{"formula": "Si6CGe5", "sg": "P3m1, trigonal", "case": "As substitutional on Ge (site 1 of 5), site fraction 1/15", "xc": "DFT (PBE)", "average DOS within approximately ±0.4 eV of the Fermi level [states/eV per atom]": 0.112}
{"formula": "RuCuAl4(11-20) slab", "sg": "R-3m, rhombohedral", "case": "slab thickness = 4.1 Å", "xc": "DFT (PBE)", "work function [eV]": 4.09}
{"formula": "VInB2O6", "sg": "R-3", "case": "Pb substituting for V, 1 in 4", "xc": "revPBE", "remark": "doubtful", "theoretical largest spacing between adjacent energy levels near the Fermi level [eV]": 0.860}
{"formula": "trigonal Te", "sg": "P3121", "case": "(0001) surface, 14.0 Å film", "xc": "DFT (PBEsol)", "surface formation energy [J/m2]": 0.63}
{"formula": "TiTaCo2Si2(100) slab", "sg": "Pmn21, orthorhombic", "case": "slab thickness = 7.3 Å", "xc": "DFT (PBEsol)", "average nearest-neighbor distance [Å]": 2.328, "separation of the film's two opposite outermost atomic planes [Å]": 5.864, "separation of the closest pair of atoms [Å]": 2.234}
{"formula": "AlInSe2", "sg": "P1, triclinic", "xc": "rVV10", "V/N [A^3/atom]": 27.0}
{"formula": "Sr2HfZrO6(100) slab", "sg": "I4/m, tetragonal", "case": "slab thickness = 8.7 Å", "xc": "DFT (PBE)", "surface formation energy [J/m2]": 1.11}
{"formula": "SrCaAsI", "sg": "Pmm2, orthorhombic", "case": "neutral Ca vacancy defect, 32-atom supercell, referenced to the pure elements", "xc": "PET-MAD-S 1.6+D3(BJ) (machine-learned potential)", "defect formation enthalpy ΔH_f [eV]": 2.45}
{"formula": "Ca2Sc2CP2", "sg": "P-6m2, hexagonal", "case": "Ge substitutional on P, 12.5% Ge doping", "xc": "SCAN", "average DOS within approximately ±0.4 eV of the Fermi level [states/eV per atom]": 0.273}
{"formula": "CoNiSi", "sg": "F-43m, cubic", "case": "Fe substitutional on Ni, site fraction 1/8", "xc": "DFT (PBEsol)", "average DOS within approximately ±0.4 eV of the Fermi level [states/eV per atom]": 1.155, "spin polarization near the Fermi level [%]": -50.39}
{"formula": "Ti2Ni2GeSi", "sg": "Pmn21, orthorhombic", "xc": "SevenNet-l3i5 (machine-learned potential)", "remark": "without LO-TO splitting", "highest phonon wavenumber at q = 0 (without LO–TO splitting) [cm⁻¹]": 366}
{"formula": "BC8 germanium", "xc": "optB86b-vdW", "average DOS within approximately ±0.4 eV of the Fermi level [states/eV per atom]": 0.230}